Simulation summary

Calculations on W2P3 in #12 with r²SCAN yield an average first-shell bond length around the P site of 2.472 Å.
Calculations on Hf3P4 in #12 with r²SCAN yield an average first-shell bond length around the P site of 2.607 Å.
Calculations on C10H4P2S2 in P21/c with r²SCAN+D3(BJ) yield an average first-shell bond length around the P site of 1.553 Å.